- amorphous InGaZnO4 generated with a cooling rate of 270 K/ps, O atom (of a hydroxyl; neighbours Ga at 1.97 Å (which has 5 O), In at 2.22 Å (6 O), In at 2.48 Å (6 O); H at 0.978 Å; 0.98 Å from the defect) at an O vacancy holding two H (charge +2; as one H on metal and a hydroxyl; the missing O was bonded to 2 In and 2 Zn; nearest metals Zn at 1.7 Å, Zn at 1.9 Å, In at 2.9 Å, In at 3.4 Å and Ga at 3.5 Å): LAK on r2SCAN geometries (remark: such values missed their lab check; a learned potential made the glass; includes a lasting rearrangement of the glass) ¹⁷O QCC (C_Q) -5.94 MHz, asymmetry η_Q of the quadrupole coupling tensor 0.28
- amorphous In-Ga-O with In:Ga = 2:1, O atom (bonded to 2 In and 1 Ga at 1.83 to 2.15 Å), quenched sample no. 1, free of defects: HSE06 on r2SCAN geometries (remark: such values missed their lab check; a learned potential made the glass) ¹⁷O QCC (C_Q) 5.47 MHz
- amorphous In-Ga-Zn oxide (In:Ga:Zn = 1:1:4), O atom (bonded to 4 Zn; 3.03 Å from the defect) at an O vacancy (charge 0; the missing O was bonded to 1 Ga and 3 Zn; nearest metals Zn at 1.5 Å, Ga at 1.6 Å, Zn at 2.2 Å, Zn at 2.6 Å and Zn at 2.8 Å): r2SCAN meta-GGA (remark: such values missed their lab check; a learned potential made the glass; includes a lasting rearrangement of the glass; the sign means little, as η is near 1) ¹⁷O QCC (C_Q) -2.58 MHz, asymmetry η_Q of the quadrupole coupling tensor 0.93
- a-InGaZnO (In:Ga:Zn = 4:2:3), O atom (bonded to 3 In and 1 Ga; 2.92 Å from the defect) at interstitial H (charge -1; as H on metal; nearest metals In at 1.9 Å, In at 1.9 Å, Ga at 2.8 Å, Ga at 2.9 Å and In at 3.2 Å): LAK on r2SCAN geometries (remark: such values missed their lab check; a learned potential made the glass; usually not the lowest form at this charge; the sign means little, as η is near 1) ¹⁷O QCC (C_Q) 1.04 MHz
- a-InGaZnO (In:Ga:Zn = 3:1:2), O atom (bonded to 2 In and 1 Ga; 3.38 Å from the defect) at interstitial H (charge -1; as a hydroxyl; nearest metals Zn at 2.5 Å, Ga at 2.9 Å, In at 2.9 Å, Ga at 2.9 Å and In at 3.0 Å): HSE06 on r2SCAN geometries (remark: such values missed their lab check; a learned potential made the glass; it may ionize in a larger cell; metals trap two of the electrons, and in HSE06 such forms are almost never as stable as charge +1) ¹⁷O QCC (C_Q) 6.04 MHz
- amorphous In-Ga-Zn oxide (In:Ga:Zn = 2:2:1), O atom (bonded to 1 In, 2 Ga and 1 Zn; 3.13 Å from the defect) at interstitial H (charge -1; as H on metal; nearest metals In at 1.9 Å, In at 2.0 Å, Zn at 2.5 Å, Ga at 2.7 Å and Zn at 3.1 Å): LAK on r2SCAN geometries (remark: such values missed their lab check; a learned potential made the glass; usually not the lowest form at this charge; includes a lasting rearrangement of the glass) ¹⁷O QCC (C_Q) -2.31 MHz
- amorphous In-Zn oxide (In:Zn = 1:1), O atom (bonded to 2 In and 1 Zn; 3.70 Å from the defect) at interstitial H (charge -1; as H on metal; nearest metals Zn at 1.7 Å, Zn at 1.8 Å, In at 2.8 Å, Zn at 2.9 Å and Zn at 3.1 Å): HSE06 on r2SCAN geometries (remark: such values missed their lab check; a learned potential made the glass; usually not the lowest form at this charge) ¹⁷O QCC (C_Q) 4.79 MHz
- amorphous Ga-Zn-O with Ga:Zn = 1:2, O atom (of a hydroxyl; neighbours Zn at 1.97 Å (which has 4 O), Zn at 2.01 Å (5 O), Zn at 2.05 Å (4 O); H at 0.980 Å; 0.98 Å from the defect) at interstitial H (charge +1; as a hydroxyl; nearest metals Zn at 2.3 Å, Zn at 2.4 Å, Ga at 2.5 Å, Zn at 2.5 Å and Zn at 2.6 Å): r2SCAN meta-GGA (remark: such values missed their lab check; a learned potential made the glass) ¹⁷O QCC (C_Q) -5.02 MHz, asymmetry η_Q of the quadrupole coupling tensor 0.15